First-principles data

Within DFT (LDA), HfFeGe in #189 is found to have an average DOS within approximately ±0.2 eV of the Fermi level of 0.584 states/eV per atom.